DFT results

CaCo3B2 (space group P6/mmm), Vac_Co^{0} defect, periodic cell with 36 atoms
functional: r2SCAN+rVV10
near-Fermi-level density of states (DOS, window half-width ≈ 0.4 eV): 0.396 states/eV per atom

CaMg4Rh (space group Pmma)
functional: HSE
near-Fermi-level density of states (DOS, window half-width ≈ 0.4 eV): 0.442 states/eV per atom

InAuNiSn (space group P3m1)
functional: GAM
near-Fermi-level density of states (DOS, window half-width ≈ 0.4 eV): 0.473 states/eV per atom

La4BiTe7 (space group P-4m2), Vac_Te^{0} defect (site 5 of 5), periodic cell with 24 atoms
functional: HSE
near-Fermi-level density of states (DOS, window half-width ≈ 0.4 eV): 0.253 states/eV per atom

Y3Pd12In (space group P4/mmm)
functional: r2SCAN+SOC
near-Fermi-level density of states (DOS, window half-width ≈ 0.4 eV): 0.559 states/eV per atom

Mg2CoIrSn2 (space group P-4m2)
functional: LDA
near-Fermi-level density of states (DOS, window half-width ≈ 0.4 eV): 0.538 states/eV per atom

Ti2Co3Al3 (space group P4mm), Vac_Al^{0} defect (12-fold site), periodic cell with 32 atoms
functional: HSE
near-Fermi-level density of states (DOS, window half-width ≈ 0.4 eV): 0.423 states/eV per atom

SrCu (space group Pnma), Hf substituting for Sr (7-fold site), 1 in 16
functional: BEEF-vdW
near-Fermi-level density of states (DOS, window half-width ≈ 0.4 eV): 0.622 states/eV per atom

SrNbO3 (space group Pnma)
functional: r2SCAN+rVV10
near-Fermi-level density of states (DOS, window half-width ≈ 0.4 eV): 0.273 states/eV per atom

HfZr2N (space group Immm), O_i^{0} defect, periodic cell with 36 atoms
functional: HISS
near-Fermi-level density of states (DOS, window half-width ≈ 0.4 eV): 0.354 states/eV per atom

Zr6In2N (space group Fm-3m), O_N defect, substituted fraction x = 1/4
functional: SG4
near-Fermi-level density of states (DOS, window half-width ≈ 0.4 eV): 0.961 states/eV per atom

Zr2InN MAX phase
functional: SG4
near-Fermi-level density of states (DOS, window half-width ≈ 0.4 eV): 0.401 states/eV per atom

UFeAs2 (space group P4/nmm)
functional: TASK
remark: doubtful
near-Fermi-level density of states (DOS, window half-width ≈ 0.4 eV): 0.550 states/eV per atom
spin polarization around the Fermi energy: -64.97 %
largest single-site spin moment (m_max): 2.581 μ_B

LiW31 (space group Fm-3m)
functional: mBEEF
near-Fermi-level density of states (DOS, window half-width ≈ 0.4 eV): 0.436 states/eV per atom

LaCo2Ga5 (space group Immm)
functional: r²SCAN
near-Fermi-level density of states (DOS, window half-width ≈ 0.4 eV): 0.531 states/eV per atom
Voigt–Reuss–Hill shear modulus: 50.14 GPa
Hill Young's modulus E_H: 128.2 GPa
Poisson's ratio ν_H in the Hill approximation: 0.279
polycrystalline longitudinal sound velocity: 4.674 km s⁻¹
polycrystalline transverse sound velocity: 2.589 km s⁻¹

CaAuBi (space group Cmc21), neutral Ca vacancy, 24-atom cell
functional: GGA-PBEsol
remark: doubtful: the average over energy may be far from the value at the Fermi level itself, and can even change the other way
near-Fermi-level density of states (DOS, window half-width ≈ 0.4 eV): 0.239 states/eV per atom